Calculated properties

Formula	Symmetry	Case	Theory	Mean distance to the nearest neighbour [Å]	Distance between the film's outermost nuclei [Å]	Shortest distance between two atoms [Å]
LaRhPdIn2	P4/nmm, no. 129	(100)-oriented surface, film thickness 6.8 Å	r2SCAN meta-GGA	2.683	5.450	2.563
Sn5Se5S	C2/m, no. 12	(010)-oriented surface, film thickness 8.7 Å	r2SCAN meta-GGA	2.768	6.687	2.585